Calculated properties

Compound & Case & Method & Remark & Core-level Ag 3d5/2 binding energy (from the Fermi level, calibrated to one measured line) [eV] & Core-level Ag 3d5/2 binding-energy shift (relative to the substrate's own line) [eV] & Initial-state part of the Ag 3d5/2 shift (relative to the substrate's own line) [eV] & Final-state (screening) part of the Ag 3d5/2 shift (relative to the substrate's own line) [eV] \\
\hline
bare Ag(111) & surface Ag atom (bonded to 9 Ag, and to Cl of the adsorbate; level with the adsorbate-free surface's top heavy atom; one of 3 alike) beside the adsorbed product of the step MoO2Cl2 → MoO2Cl* + Cl*, coverage 0.87 per nm² & r²SCAN ΔSCF on r²SCAN+rVV10 geometries & its lab check passed, but had no case like this; the product may have lower forms & 368.07 & -0.24 & -0.38 & 0.14 \\